Compound  Space group  System  Functional  Magnetic moment of Be (at the transition state) [μB]  Relaxation volume (at the transition state) [Å³]  Shortest Be-Ti distance (at the transition state) [Å]
Ti5Si3  P63/mcm  Be migration by the interstitial mechanism  r²SCAN  0  9.2  2.18